Simulation summary

GGA-PBEsol gives Ag$_2$As$_2$CuFr$_3$ [C2/m] (remark: without LO-TO splitting) a highest-frequency Γ mode without LO–TO splitting of 272 1/cm.

PET-OMAD-S (machine-learned potential) predicts that AgIr$_3$V$_2$ [P4/mmm] (remark: without LO-TO splitting) has a highest-frequency Γ mode without LO–TO splitting of 285 1/cm.

GGA-PBEsol predicts that AuRbSe [Cmcm] (-1% biaxial strain in the (001) plane) (remark: without LO-TO splitting) has a highest-frequency Γ mode without LO–TO splitting of 235 1/cm.

PET-OMat-S (machine-learned potential) predicts that BeCaSe$_2$ [I-42d] (remark: without LO-TO splitting) has a highest-frequency Γ mode without LO–TO splitting of 487 1/cm.

MACE-MPA-0 (machine-learned potential) gives Al$_3$Co$_6$MoNb$_2$ [P4/mmm] (remark: without LO-TO splitting) a highest-frequency Γ mode without LO–TO splitting of 323 1/cm.

rVV10 predicts that C$_3$H$_{20}$N$_4$S$_{10}$ [Fmm2] (at 1.5 GPa) (remark: without LO-TO splitting) has a highest-frequency Γ mode without LO–TO splitting of 3067 1/cm.

MACE-MPA-0 (machine-learned potential) predicts that InNiSr [Pnma] (remark: without LO-TO splitting) has a highest-frequency Γ mode without LO–TO splitting of 140 1/cm.

SevenNet-0 (machine-learned potential) gives AgPt$_8$ [I4/mmm] (remark: without LO-TO splitting) a highest-frequency Γ mode without LO–TO splitting of 149 1/cm.

PET-OMat-S (machine-learned potential) predicts that Ni2PdAuSn2 [P4/nmm] (remark: without LO-TO splitting) has a highest-frequency Γ mode without LO–TO splitting of 210 1/cm.

GGA-PBEsol gives a 2D form of tin(IV) sulfide (+1.2% biaxial strain in its plane) (remark: without LO-TO splitting) a highest-frequency Γ mode without LO–TO splitting of 348 1/cm.

SevenNet-0+D3(BJ) (machine-learned potential) gives As1 C1 F5 N2 O1 Te2 [P2₁/c, #14] (remark: doubtful: it relaxed to a cell whose proportions differ from the given one's by over 8%; without LO-TO splitting) a highest-frequency Γ mode without LO–TO splitting of 1465 1/cm.

GGA-PBEsol gives Ga$_3$La$_2$Zn$_5$ [P-4m2] (remark: without LO-TO splitting) a highest-frequency Γ mode without LO–TO splitting of 224 1/cm.

MACE-MPA-0 (machine-learned potential) gives AgCrHf$_2$ [P4/mmm] (remark: without LO-TO splitting) a highest-frequency Γ mode without LO–TO splitting of 204 1/cm.

MACE-MPA-0 (machine-learned potential) gives LuO$_6$SbZn$_2$ [R3] (remark: without LO-TO splitting) a highest-frequency Γ mode without LO–TO splitting of 684 1/cm.

MACE-MPA-0 (machine-learned potential) predicts that Mg2CdPbSeTe3 [Pm] (remark: without LO-TO splitting) has a highest-frequency Γ mode without LO–TO splitting of 233 1/cm.

SevenNet-0 (machine-learned potential) gives GaNiRu$_2$Y$_4$ [R-3m] (remark: without LO-TO splitting) a highest-frequency Γ mode without LO–TO splitting of 171 1/cm.

GGA-PBEsol predicts that AlPd$_5$ [Pmmn] (remark: without LO-TO splitting) has a highest-frequency Γ mode without LO–TO splitting of 243 1/cm.

SevenNet-0 (machine-learned potential) gives Al$_2$CoCu$_6$Pt$_3$ [Cm] (remark: without LO-TO splitting) a highest-frequency Γ mode without LO–TO splitting of 342 1/cm.

r²SCAN gives BeSeTeZn [Pmm2] (-3% biaxial strain in the (010) plane) (remark: without LO-TO splitting) a highest-frequency Γ mode without LO–TO splitting of 500 1/cm.

GGA-PBEsol predicts that Tl2SnCl6 [Fm-3m] (remark: without LO-TO splitting) has a highest-frequency Γ mode without LO–TO splitting of 306 1/cm.

GGA-PBEsol predicts that Ba4Hf3TiO11 [P4mm] (remark: without LO-TO splitting) has a highest-frequency Γ mode without LO–TO splitting of 823 1/cm.

GGA-PBEsol predicts that BeHgZn2S4 [R3m] (remark: without LO-TO splitting) has a highest-frequency Γ mode without LO–TO splitting of 590 1/cm.

MACE-MPA-0 (machine-learned potential) predicts that ThRhAs [F-43m] (remark: without LO-TO splitting) has a highest-frequency Γ mode without LO–TO splitting of 152 1/cm.

PET-MAD-S 1.6 (machine-learned potential) gives PSc$_5$Te$_4$ [Immm] (remark: without LO-TO splitting) a highest-frequency Γ mode without LO–TO splitting of 362 1/cm.